Computed values

Task: estimate the HSE06 ΔSCF on r²SCAN+rVV10 geometries result for a surface O atom (bonded to 2 Zr, and to Hf of the adsorbate; 0.4 Å below the adsorbate-free surface's top heavy atom) beside the adsorbed product of the step O-H* + O-Hf(NEtMe)3* → (O)2Hf(NEtMe)2* + HNEtMe (earlier: Hf(NEtMe)4 binds at O-H and loses NEtMe as HNEtMe) on hydroxylated monoclinic ZrO2 (-111) facet with 4.5 μ-OH groups per nm² (0.75 nm⁻² coverage) (remark: its lab check passed, but had no case like this; the product may have lower forms).
Answer: EB(O 1s) (adsorbate-free surface E_vac = 0, calibrated to one experimental line) 534.21 eV and EB(O 1s) − EB(substrate O 1s) -0.42 eV

Task: estimate the r²SCAN result for Ir on B's site in cubic BAs (space group F-43m) (remark: the spin is unsure).
Answer: unpaired-spin count for q = +2 0.0, unpaired-spin count for q = +1 1, unpaired-spin count for q = 0 0.0, unpaired-spin count for q = -1 1, m_loc(Ir), q = +1, PAW-sphere projection 0.36 μ_B and m_loc(Ir), q = -1, PAW-sphere projection 0.34 μ_B

Q: What does rev-vdW-DF2 give for CH3OH* → CH3O* + H* on acac-precovered Rh(111) (1.9 acac/nm²) (1.57 nm² cell, acac: acetylacetonate) (remark: this method missed its lab check on clean surfaces' barriers; the barrier may be too high, as the path starts above the reactants' lowest state; any barrier to entering the layer is left out)?
A: The transition-state level on the energy profile, with the gas-phase reactant as zero is 0.14 eV.

Q: What does r²SCAN give for a Zn atom (bonded to 4 O; 3.24 Å from the defect) at an O vacancy holding two H (charge 0; as two H on metals; the missing O was bonded to 2 In and 2 Zn; nearest metals Zn at 2.1 Å, In at 2.3 Å, In at 2.5 Å, In at 3.0 Å and Zn at 3.3 Å) in amorphous In-Zn oxide (In:Zn = 2:1) (remark: not checked against measurements; a learned potential made the glass; includes a lasting rearrangement of the glass; with the core hole its sign may differ)?
A: The ΔEB(Zn 1s, initial state) with respect to the pristine-film Zn average is -0.01 eV and the Zn 1s BE shift (initial state only, same atom, defective minus pristine) is 0.17 eV.

Q: What does HSE06 give for an interstitial H atom near the interface of an Al2O3 layer on Si(001) (0.5 Å into the amorphous Al2O3 from interface 1, the upper (001) face of Si against Al2O3, bonded to 1 O at charge +1, bonded to 1 Al at charge -1) (remark: one site in one model; shallow levels aren't counted; its depth differs with its charge)?
A: The ground-state charge state in the p-type limit (EF at the Si VBM) is 1 e and the q at EF = E_CBM of Si is -1 e.

Task: estimate the binary-encounter-Bethe (BEB) theory on G0W0 levels//ωB97X-D3(BJ) result for gaseous GeMe(OH) (name: hydroxo(methyl)germanium) (remark: not checked against measurements).
Answer: Maxwellian EII rate coefficient at kT_e = 2 eV 3.6e-16 m³/s, Maxwellian EII rate coefficient at kT_e = 3 eV 2.4e-15 m³/s, Maxwellian EII rate coefficient at kT_e = 5 eV 1.4e-14 m³/s and Maxwellian EII rate coefficient at kT_e = 10 eV 6.8e-14 m³/s

Q: What does HSE06 give for a Rh_Mg center in periclase (MgO) (ground-state structure at each charge state q) (remark: not checked against measurements)?
A: The relaxation volume (charge state -1, electron reservoir at the VBM) is 9.0 Å^3 and the relaxation volume for q = -1, EF at the CBM is -1.3 Å^3.

Task: estimate the PBEsol on HSE06 geometries result for an O_N-O_N pair in hexagonal BN (at the measured lattice, charge -1, spin 1/2, about C1 symmetry, nucleus: N with 3 B at 1.40 to 1.45 Å, 2.39 Å from the atom with the most spin) (remark: the sign means little, as η is near 1).
Answer: ¹⁴N quadrupole coupling constant e²qQ/h -0.64 MHz

Task: estimate the r²SCAN+rVV10 result for a surface Ti atom (bonded to 5 O, and to O of the adsorbate; 0.9 Å below the adsorbate-free surface's top heavy atom; one of 2 alike) beside intact adsorbed acetylacetone (enol) on pristine anatase TiO2(101) (0.86 nm⁻² coverage).
Answer: shortest Ti–O bond length 1.79 Å, maximum bond distance r_max(Ti–O) 2.04 Å and Ti(surface)-O(adsorbate) bond distance 2.64 Å

Task: estimate the r²SCAN result for the Sn_W substitutional defect at the (112) symmetric [1-10]-tilt grain boundary in C11b WSi2 (energetically preferred site, 0.82 nm² of boundary area per solute atom).
Answer: distance between the tin solute and its closest silicon neighbor 2.67 Å, distance between the tin solute and its closest tungsten neighbor 3.39 Å and Voronoi cell volume of the Sn solute 17.9 Å^3

Task: estimate the HSE06 result for an As_Al center in 2H-AlN (total magnetization (μB): 1 for q = -1, 0 for q = -2) (remark: one charge is never the lowest (negative U); such barriers missed their lab check, and real ones can be far lower).
Answer: classical electron capture barrier at charge -1 from the configuration coordinate diagram 0.00 eV and Marcus activation energy for electron capture by the defect in charge state -1 0.01 eV

Task: estimate the HSE06 result for a W_i center in rhombohedral BaTiO3 (remark: the guest may have taken a host atom's site; this charge state isn't settled).
Answer: dNN(W–O) at q = +6 1.82 Å, dNN(W–O) at q = +5 1.83 Å, dNN(W–O) at q = +3 1.86 Å and dNN(W–O) at q = +2 1.86 Å

Task: estimate the ωB97M-V/SMD//B3LYP-D4 result for the first transition state in the aqueous cleavage of the Si-Si bond of SiH(SiH3)2-SiH3 (a cluster model of silicon) by OH⁻ (6 further explicit waters, etchant at 1 mol/L, associative path; at this point: Si-O forms).
Answer: Wiberg bond index of the Si–Si bond to the leaving group 0.88, IAO charge on the central Si atom 0.19 e, q_IAO(leaving Si) 0.25 e and WBI(Si–O, forming) 0.18

Q: What does optB88-vdW//rev-vdW-DF2 give for CH3 adsorbed on Al/Sc-terminated Al3Sc(111) precovered with 2.5 acac per nm² (2.03 nm² cell, acac: acetylacetonate) (remark: the same calculation in rev-vdW-DF2 missed its lab check on clean surfaces; the clean surface's cell may differ in width)?
A: The adsorption energy penalty vs. the clean surface (positive = weaker binding) is 0.16 eV.

Q: What does r²SCAN give for a F_O-V_O pair in C-type Sc2O3 (net charge +1 e) (remark: leaves out electrons in basins with no nucleus)?
A: The QTAIM charge of a single O atom 4.2 Å away from the defect centre is -1.39 e, the QTAIM charge of a single O atom 4.5 Å away from the defect centre is -1.37 e and the QTAIM charge of a single O atom 5.6 Å away from the defect centre is -1.37 e.

Task: estimate the r²SCAN on HSE06 geometries result for an Os_Zn center in wurtzite ZnO (space group P63mc, hexagonal) (charge +1, spin 3/2, about Cs symmetry, nucleus: Zn with 4 O at 1.95 Å, 3.47 Å from the atom with the most spin, mean of 2 alike) (remark: the ground state is unsure).
Answer: ⁶⁷Zn quadrupolar coupling constant CQ 10.5 MHz and atomic spin population (Voronoi partitioning) 0.016 electrons

Q: What does HSE06 give for a N_O-Sc_Hf pair in polar orthorhombic HfO2 (space group Pca21, orthorhombic) (charge +1, spin 1/2, on the O site with 3 Hf at a mean 2.10 Å, about C1 symmetry, nucleus: O with 1 N at 1.39 Å, 2 Hf at 2.20 to 2.41 Å and 1 Sc at 2.27 Å, 1.39 Å from the atom with the most spin) (remark: the electron may be partly the host's own)?
A: The ¹⁷O HFC principal value Aii (lowest in magnitude) is 8.96 MHz, the intermediate-magnitude principal value of the ¹⁷O hyperfine tensor is 12.6 MHz, the ¹⁷O HFC principal value Aii (greatest in magnitude) is -56.4 MHz and the core spin-polarisation contribution to A_iso(¹⁷O) is 16.4 MHz.

Q: What does LAK on r²SCAN geometries give for a Zn atom (with a share of the trapped electrons; neighbours O at 1.93, 2.08 and 2.11 Å; nearest metal Ga at 2.39 Å; 1.62 Å from the defect) at an O vacancy with one H 2.4 Å away (charge -1; as H on metal; the missing O was bonded to 1 Ga and 2 Zn; the metals nearest to the vacant site are Ga at 1.4 Å, Zn at 1.6 Å, Zn at 1.7 Å, Ga at 3.3 Å and Ga at 3.4 Å) in amorphous GaZnO_x (Ga/Zn = 1/1) (remark: such values missed their lab check; a learned potential made the glass; metals trap two of the electrons)?
A: The C_Q(⁶⁷Zn) is -28.1 MHz and the electric field gradient asymmetry parameter is 0.32.

Task: estimate the optB88-vdW//rev-vdW-DF2 result for HCOOH* dissociation into HCO* and OH* on Br-precovered Mo(321) (6.3 Br/nm²) (supercell area of 1.11 nm²) (remark: not checked against measurements).
Answer: energy change of the surface reaction, each species adsorbed on its own -1.57 eV

Task: estimate the HSE06 result for a near-interfacial C DB (three back bonds to Si) with added F in a stack of SiO2 on (11-20)-face 4H-SiC (0.9 Å into the 4H-SiC from interface 2) (remark: one site in one model; the passivant doesn't stay bonded at the defect; the defect moves or rebonds away from this site; its depth differs with its charge; this method missed its lab check).
Answer: isotropic C-13 hyperfine coupling of the atom with the most spin at charge state -1 51.0 MHz

Task: estimate the rev-vdW-DF2 result for the band of the Si-O stretch of OH bonded to Si (mixed with the motion of the slab's own bonds; the higher in wavenumber of 2 such; 3 modes per cell) at the reacting site before the step O-Hf(C5H5)2Cl* + H2O → O-Hf(C5H5)2(OH)* + HCl (earlier: HfCp2Cl2 binds at O-H and loses Cl as HCl) on (101)-oriented alpha-cristobalite SiO2 with 4.9 Q3 Si-OH surface sites per nm² (1.6 nm² surface cell) (remark: such values missed their lab check in r2SCAN+rVV10).
Answer: intensity-weighted mean harmonic frequency 929 1/cm

Task: estimate the ωB97M-V//ωB97X-D3(BJ) result for the product complex of the gas-phase protolysis Co(Me-amd)2 + HCOOH → Co(Me-amd)(HCOO) + HMe-amd (quartet; HMe-amd: N,N'-dimethylacetamidine, Me-amd: N,N'-dimethylacetamidinate) (remark: not checked against measurements).
Answer: ΔH(298 K) relative to separated reactants -129.8 kJ/mol

Task: estimate the r²SCAN result for a Ga atom (bonded to 6 O; 3.88 Å from the defect) at an O vacancy holding two H (charge 0; as two H on metals; the missing O was bonded to 4 In; nearest metals In at 2.2 Å, In at 2.2 Å, In at 2.2 Å, In at 2.4 Å and In at 3.7 Å) in amorphous In-Ga oxide (In:Ga = 3:1) (remark: such values missed their lab check; a learned potential made the glass).
Answer: gallium-71 quadrupolar coupling C_Q 13.1 MHz and electric field gradient asymmetry parameter 0.53

Q: What does r²SCAN give for an O atom (bonded to 1 In, 2 Ga and 1 Zn; 2.73 Å from the defect) at an O vacancy holding two H (charge +2; as one H on metal and a hydroxyl; the missing O was bonded to 1 In and 2 Ga; nearest metals Ga at 1.9 Å, In at 1.9 Å, Ga at 3.1 Å, Ga at 3.2 Å and Ga at 3.6 Å) in amorphous phase of In-Ga-Zn-O with 2:3:1 cation stoichiometry (remark: not checked against measurements; a learned potential made the glass; includes a lasting rearrangement of the glass; without the cell's charged background, about 0.2 eV higher per unit of positive charge; with the core hole its sign may differ)?
A: The ΔEB(O 1s, initial state) with respect to the pristine-film O average is 0.67 eV and the O 1s BE shift (initial state only, same atom, defective minus pristine) is 0.18 eV.

Q: What does HSE06 on r²SCAN geometries give for In-doped Si (Fd-3m, 3.9×10²⁰ cm⁻³, 0.781 at.% substitutional In) (non-SOC calculation, ordered array of neutral impurities, host at its undoped r2SCAN lattice constants) (remark: not checked against measurements)?
A: The energy of the VBM above the Fermi level for the undoped host at the same hole concentration, assuming rigid bands is 0.162 eV and the rigid-band density of states at the Fermi level of the undoped host at the same hole concentration is 3.7e+21 per eV per cm³.

Q: What does optB88-vdW//rev-vdW-DF2 give for CH3N(CH3)CHCH on the mixed cobalt/silicon-terminated CoSi2 (110) surface (remark: the same calculation in rev-vdW-DF2 missed its lab check)?
A: The reaction energy to form it from the gases CH4, NH3 and H2 is 3.06 eV.

Task: estimate the r²SCAN on HSE06 geometries result for interstitial Ag in wurtzite GaN (space group P63mc) (charge +2, spin 1/2, about Cs symmetry, nucleus: Ga with 4 N at 1.94 to 1.96 Å, 2.68 Å from the atom with the most spin) (remark: the isotropic part lacks core polarization; in a test radical the isotropic part was over 25% off the all-electron value).
Answer: isotropic hf interaction constant a of ⁶⁹Ga -21.2 MHz and dipolar hyperfine coupling T(⁶⁹Ga) (A∥ = A_iso + 2T) 0.26 MHz

Q: What does r²SCAN + T-matrix give for an O_i center in 3C-SiC (uncharged) (remark: not checked against measurements; rough, as an atom is too loosely held to be harmonic)?
A: The lowest resonance frequency in phonon scattering from the phase shifts, including broad resonances is 0.82 THz.

Task: estimate the ωB97M-V/SMD//B3LYP-D4 result for hydrolysis by water of the Si-Si bond of Si(OH)3-Si(OH)3 in aqueous solution (cluster model of silicon) (associative reaction in pure water with 3 more waters included explicitly) (remark: this method missed its lab check).
Answer: ΔEel(separated reactants → reactant complex) -55.6 kJ/mol, ΔEel(separated reactants → TS1, Si–O formation + 2 H transfers) 24.6 kJ/mol, electronic energy ΔE of the first intermediate (an adduct) with the separated reactants as zero 13.9 kJ/mol, E_elec of the Si–Si cleavage transition state TS2 relative to the sum of the isolated reactant energies 43.6 kJ/mol, relative electronic energy of the second intermediate (bond cleaved, new group at the center, separated reactants set to zero) 1.9 kJ/mol and electronic energy change from the separate reactants to transition state 3 (3 hydrogen transfers) 44.1 kJ/mol

Task: estimate the HSE06 on r²SCAN geometries result for a Zn atom (bonded to 4 O; to 5 O without the defect; 3.29 Å from the defect) at interstitial H (charge -1; as H on metal; nearest metals In at 1.8 Å, Zn at 1.9 Å, In at 2.8 Å, Zn at 2.9 Å and In at 2.9 Å) in amorphous InZnO_x (In/Zn = 5/1) (remark: such values missed their lab check; a learned potential made the glass; usually not the lowest form at this charge).
Answer: C_Q(⁶⁷Zn) -17.3 MHz

Q: What does HISS give for a Si dangling bond (backed by two Si and one O) with added S near the interface of HfO2/SiO2 on Si(001) (0.5 Å into the Si from interface 4, the lower (001) face of Si against SiO2) (remark: one site in one model; a lower structure may be missing; the passivant also bonds to other atoms; its rebonding leaves an atom further out short of a bond; the same calculation in HSE06 missed its lab check)?
A: The thermodynamic transition level ε(+1/0) relative to the Si valence band maximum is 0.34 eV.

Task: estimate the ωB97M-V/SMD//B3LYP-D4 result for the cleavage of the Si–Ge bond by aqueous OH⁻ in the SiH2(GeH3)-GeH3 cluster model of SiGe (associative pathway, 4 additional explicit waters, etchant concentration 1 mol/L) (remark: this method missed its lab check; ωB97M-V's barriers for Ge and SiGe are far above those from measured etch rates).
Answer: free energy of activation ΔG_act (25 °C, max. rise from reactants or any prior minimum) 51.0 kJ/mol, log10(k_Eyring/s⁻¹) per bond at 25 °C with 1 mol/L etchant 3.9 and decimal logarithm of the second-order Eyring rate coefficient per bond in dm³ mol⁻¹ s⁻¹ at 25 °C and infinite dilution 3.9